Computed values

monoclinic HfO$_2$, Se$_\text{O}$, on the O site with 3 Hf neighbours at a mean 2.08 Å, net spin 1 μB at charge +1 and 0 μB at charge 0; DD-r²SCAN (remark: it has rearranged away from the named sites; one charge is never the lowest (negative U); the host also self-traps holes; such values missed their lab check); emission linewidth at 0 K for hole capture by the 0 charge state 0.46 eV